DFT results

At the DFT (r2SCAN) level, CrB-type YCo (space group Cmcm) shows a volume of 20 Å³/atom.
According to r2SCAN+D3(BJ), Nb4C3 (space group I4/mmm, No. 139) (same cell size and shape as W4C3) has a density of states within about 0.2 eV of the Fermi level of 0.373 states/eV per atom.
According to PET-OMAD-S (machine-learned potential), AlGaAsSb (space group R3m) (remark: without LO-TO splitting) has a highest zone-center phonon of 350 cm-1.
According to r2SCAN+D3(BJ)-ATM, Cd3In3P3SeS2 (space group Cm, No. 8) has a formation energy of -0.6 eV/atom.
According to DFT (r2SCAN), ordered In0.2Al0.8P0.6As0.4 (space group Imm2, No. 44) has a theoretical smallest direct gap of 1.956 eV.
According to DFT-PBEsol, Y3PdZn2 (space group P4/mmm, No. 123) has a resistivity at 300 K of 42 μΩ cm.
At the WC level, MgGeN2 (space group I-42d) (-3.6% biaxial strain in the (110) plane) shows a volume of 12 Å³/atom.
At the PET-MAD-S 1.6+D3(BJ) (machine-learned potential) level, SrCaBiBr (space group R3m, No. 160) (remark: without LO-TO splitting) shows a highest zone-center phonon of 182 cm-1.